Calculated properties

SnAg2MgSe4 (I-4, #82), Pb dopant on an Ag site (Pb_Ag) (site 2 of 2), 1 in every 8 substituted by HSE (remark: doubtful: it includes the strain energy of another functional's geometry) → ΔE_sub 0.98 eV
Rh2O3(II)-type Al2O3, Se dopant on an Al site (Se_Al), 1 in every 16 substituted by GGA-PBEsol → ΔE_sub 9.16 eV
CdK2O2 (Pbcn, #60), Sr dopant on a K site (Sr_K), 1 in every 16 substituted by HSE → ΔE_sub -1.06 eV
delta-Cr, substitutional Hf dopant (Hf_Cr) (14-fold site), 1 in every 32 substituted by HSE → ΔE_sub 1.70 eV
ReSTe (I-4m2, #119), Ce dopant on a Re site (Ce_Re), 1 in every 8 substituted by HSE (remark: doubtful: it includes the strain energy of another functional's geometry) → ΔE_sub -1.67 eV
In2SnS5 (P1), Se substituting for S (site 2 of 5), 1 in 20 by PET-OMAD-S+D3(BJ) (machine-learned potential) → ΔE_sub 0.27 eV
kagome-staircase V2Ni3O8, Ga dopant on a vanadium site (Ga_V), 1 in every 4 substituted by vdW-DF-cx (remark: doubtful: it includes the strain energy of another functional's geometry) → ΔE_sub 3.90 eV
CaGeO3 wollastonite, Fe dopant on a Ge site (Fe_Ge) (site 3 of 3), 1 in every 6 substituted by AM05 (remark: doubtful: it includes the strain energy of another functional's geometry) → ΔE_sub 1.92 eV
RuTaTi4 (C2/m, #12), Zr dopant on a Ti site (Zr_Ti) (next to 1 Ru), 1 in every 24 substituted by PET-MAD-S 1.6 (machine-learned potential) → ΔE_sub 0.53 eV
IrNbSr (P4/nmm, #129), W dopant on a Nb site (W_Nb), 1 in every 8 substituted by GGA-PBEsol → ΔE_sub 0.86 eV
Nb2WMo4 (R3m), Cr substituting for Mo (next to 4 Mo and 4 Nb), 1 in 16 by r²SCAN (remark: doubtful: a missing or small moment may come from starting with too little spin, or none) → ΔE_sub 0.75 eV
BiAt (C2/m, #12), As dopant on a Bi site (As_Bi) (3-fold site), 1 in every 12 substituted by HSE06+D3(BJ) (remark: doubtful: it includes the strain energy of another functional's geometry) → ΔE_sub 0.16 eV
SnTaS2Se2 (P-3m1, #164), N dopant on a S site (N_S), 1 in every 8 substituted by rev-vdW-DF2 (remark: doubtful) → ΔE_sub 2.12 eV
SiN2 (Pa-3, #205), Cd dopant on a Si site (Cd_Si), 1 in every 16 substituted by PET-OMat-S (machine-learned potential) → ΔE_sub 7.31 eV
VMoW2Se8 (Pmm2, #25), Nb dopant on a W site (Nb_W) (site 2 of 2), 1 in every 4 substituted by r2SCAN+rVV10 → ΔE_sub -1.01 eV
CV2 (P-3m1), Bi substituting for V, 1 in 18 by MACE-MPA-0 (machine-learned potential) → ΔE_sub 4.73 eV
Lu2Si2O7 (P2_1/m, #11), P dopant on an O site (P_O) (site 5 of 5), 1 in every 28 substituted by GGA-PBEsol → ΔE_sub 7.48 eV
NaAsS2 (Cc, #9), P dopant on a S site (P_S) (4-fold site), 1 in every 16 substituted by GGA-PBEsol → ΔE_sub 1.78 eV
AlZn3Y4 (Pmmm, #47), Ca dopant on an Y site (Ca_Y) (next to 2 Al and 6 Zn), 1 in every 16 substituted by r²SCAN → ΔE_sub 0.37 eV
GeSi7C7Sn (P3m1), In substituting for Si (site 4 of 7), 1 in 21 by r2SCAN+D3(BJ) → ΔE_sub 0.04 eV
monoclinic FeAsO4, Ti dopant on a Fe site (Ti_Fe), 1 in every 8 substituted by HSE (remark: not the ground state; doubtful: it includes the strain energy of another functional's geometry) → ΔE_sub -3.46 eV
MoWSi4C6 (P3m1, #156), Bi dopant on a Si site (Bi_Si) (site 1 of 4), 1 in every 16 substituted by PET-OMAD-S (machine-learned potential) → ΔE_sub 4.83 eV
AuY2 (Pnma, #62), Pd dopant on an Au site (Pd_Au), 1 in every 8 substituted by HSE (remark: doubtful: it includes the strain energy of another functional's geometry) → ΔE_sub -0.01 eV
FeHf6Te2 (P31m, #157), P dopant on a Te site (P_Te), 1 in every 6 substituted by LAK (remark: doubtful: it includes the strain energy of another functional's geometry) → ΔE_sub -1.48 eV